the reaction Ti(CH3)(NH3)Cl3* → Ti(NH3)Cl3* + CH3* on N/Ti-terminated TiN(100)
functional: RPBE//rev-vdW-DF2
remark: this method puts whole depositions too far uphill
reaction energy for separately adsorbed reactants and products: 0.61 eV

reaction Ru(cyclo[CCHCHCHCHCH])(chd)* → Ru(chd)* + cyclo[CCHCHCHCHCH]* on Ru(0001) precovered with 7.5 CO per nm², 1.59 nm² cell, chd: 1,3-cyclohexadiene
functional: optB88-vdW//rev-vdW-DF2
remark: this method puts whole depositions too far uphill
reaction energy for separately adsorbed reactants and products: 0.26 eV

elementary step C2H4* + O* → CH2CH* + OH* on Mo(321)
functional: optB88-vdW//rev-vdW-DF2
remark: not checked against measurements
reaction energy for separately adsorbed reactants and products: 0.29 eV

reaction Al(N(CH3)2)I* → Al(N(CH3)2)* + I* on Al-terminated θ-CuAl2(001)
functional: RPBE//rev-vdW-DF2
remark: this method puts whole depositions too far uphill
reaction energy for separately adsorbed reactants and products: 0.49 eV